{"compound": "irarsite (IrAsS)", "space_group": "P2_13, No. 198", "method": "r2SCAN", "remark": "signs depend on the cell's orientation", "r41 [pm/V]": 0.10}
{"compound": "hexagonal strontium hexaluminate", "space_group": "P6_3mc, No. 186", "method": "r2SCAN", "remark": "signs depend on the cell's orientation", "r33 [pm/V]": 1.23, "r51 [pm/V]": -0.15, "r13 [pm/V]": 0.08}
{"compound": "orthorhombic BaAg2SiSe4", "space_group": "I222, No. 23", "method": "r2SCAN and r2SCAN+rVV10", "remark": "signs depend on the cell's orientation", "r41 [pm/V]": -3.17, "r52 [pm/V]": -3.00, "r63 [pm/V]": -1.98}
{"compound": "HgZn2Te3", "space_group": "Cc", "method": "r2SCAN and r2SCAN+rVV10", "remark": "signs depend on the cell's orientation", "r42 [pm/V]": 4.11, "r13 [pm/V]": 4.02, "r53 [pm/V]": -0.49, "r31 [pm/V]": 0.49}
{"compound": "hexagonal Tb3CuSnS7", "space_group": "P6_3, No. 173", "method": "r2SCAN", "remark": "signs depend on the cell's orientation", "r33 [pm/V]": 1.34, "r51 [pm/V]": -0.66, "r13 [pm/V]": -0.38, "r41 [pm/V]": -0.06}
{"compound": "monoclinic CaHfGe2O7", "space_group": "C2, No. 5", "method": "r2SCAN", "remark": "signs depend on the cell's orientation", "r43 [pm/V]": -5.34, "r41 [pm/V]": 4.10, "r32 [pm/V]": -1.54, "r61 [pm/V]": 1.17, "r52 [pm/V]": 0.88, "r22 [pm/V]": -0.62}
{"compound": "BaCu2SnSe4", "space_group": "Ama2", "method": "r2SCAN and r2SCAN+rVV10", "remark": "signs depend on the cell's orientation", "r33 [pm/V]": -2.25, "r51 [pm/V]": 1.94, "r23 [pm/V]": -1.75, "r42 [pm/V]": -1.26, "r13 [pm/V]": 0.88}
{"compound": "monoclinic HfTiS6", "space_group": "Pm, No. 6", "method": "r2SCAN and r2SCAN+rVV10", "remark": "signs depend on the cell's orientation", "r31 [pm/V]": -0.17, "r11 [pm/V]": 0.17, "r53 [pm/V]": -0.11, "r21 [pm/V]": 0.01}